Computed values

r2SCAN meta-GGA run on hexagonal intermetallic Ca3In (P63/mmc) finished: nearest neighbours (Ca–In) = 3.22 Å
r2SCAN+U run on monoclinic AgVF5 (silver vanadium fluoride) (C2/c) finished: nearest neighbours (V–F) = 1.77 Å, nearest neighbours (Ag–F) = 2.40 Å
r2SCAN+rVV10 run on rhombohedral KAuCl2 (potassium gold chloride) (R-3m) finished: nearest neighbours (Au–Cl) = 2.27 Å, nearest neighbours (K–Cl) = 3.08 Å
r2SCAN meta-GGA run on orthorhombic AuGeLa4N (Cmcm) finished: nearest neighbours (La–N) = 2.52 Å, nearest neighbours (La–Au) = 2.85 Å, nearest neighbours (La–Ge) = 3.05 Å
r2SCAN meta-GGA run on Ag15InGa4 (P4/mmm) finished: nearest neighbours (Ag–Ga) = 2.88 Å, nearest neighbours (Ag–In) = 2.90 Å
r2SCAN+rVV10 run on rhombohedral Ge3SeTe4Y8 (R-3m) finished: nearest neighbours (Y–Ge) = 2.86 Å, nearest neighbours (Y–Se) = 2.94 Å, nearest neighbours (Y–Te) = 3.08 Å
r2SCAN+U run on monoclinic TlUBr5 (thallium uranium bromide) (C2/c) finished: nearest neighbours (U–Br) = 2.72 Å, nearest neighbours (Tl–Br) = 3.33 Å
r2SCAN meta-GGA run on tetragonal intermetallic Sr2Pd3GaSn4 (P-4m2) finished: nearest neighbours (Pd–Sn) = 2.65 Å, nearest neighbours (Ga–Sn) = 2.75 Å, nearest neighbours (Sr–Sn) = 3.47 Å
r2SCAN+rVV10 run on C12H7F4I2NO (P-1) finished: nearest neighbours (C–H) = 1.08 Å, nearest neighbours (O–N) = 1.31 Å, nearest neighbours (C–F) = 1.33 Å, nearest neighbours (C–C) = 1.38 Å, nearest neighbours (C–I) = 2.10 Å
r2SCAN meta-GGA run on monoclinic intermetallic MnPd3Cu (C2/c) finished: nearest neighbours (Pd–Cu) = 2.64 Å, nearest neighbours (Mn–Pd) = 2.65 Å
r2SCAN meta-GGA run on monoclinic Ni2InGe (nickel indium germanide) (P21/m) finished: nearest neighbours (Ni–Ge) = 2.36 Å, nearest neighbours (Ni–In) = 2.68 Å
r2SCAN meta-GGA run on orthorhombic intermetallic Sr3Mg2Sn9 (Immm) finished: nearest neighbours (Sn–Sn) = 3.02 Å, nearest neighbours (Mg–Sn) = 3.07 Å, nearest neighbours (Sr–Sn) = 3.48 Å
r2SCAN+rVV10 run on tetragonal In2GaTe4 (indium gallium telluride) (I-42m) finished: nearest neighbours (Ga–Te) = 2.64 Å, nearest neighbours (In–Te) = 2.88 Å
r2SCAN meta-GGA run on tetragonal ScTaNbO6 (scandium tantalum niobium oxide) (P42nm) finished: nearest neighbours (Ta–O) = 1.96 Å, nearest neighbours (Nb–O) = 2.01 Å, nearest neighbours (Sc–O) = 2.07 Å
r2SCAN meta-GGA run on BaPr2CoS5 (I4/mcm) finished: nearest neighbours (Co–S) = 2.25 Å, nearest neighbours (Pr–S) = 2.83 Å, nearest neighbours (Ba–S) = 3.40 Å
r2SCAN+rVV10 run on hexagonal AsBaHSr (P63mc) finished: nearest neighbours (Sr–H) = 2.51 Å, nearest neighbours (Ba–H) = 2.98 Å, nearest neighbours (Sr–As) = 3.02 Å